DFT results

Crystal  Case  Method  Remark  Energy relative to the bulk rutile (P42/mnm) phase and free NH3 and H2O at 0 K [meV per cation]  Energy of the crystal that it was cut from relative to the bulk rutile (P42/mnm) phase [meV per cation]
self-supporting (100)-cut sheet of tetragonal anatase (I41/amd) TiO2 made up of 8 layers of cations  1:1 replacement of oxygen by NH, 4 per side in a 72 Å² (2×1) cell  r²SCAN on r²SCAN+rVV10 geometries  not checked against measurements; these methods wrongly put other TiO2 phases below rutile  417.6  -42.5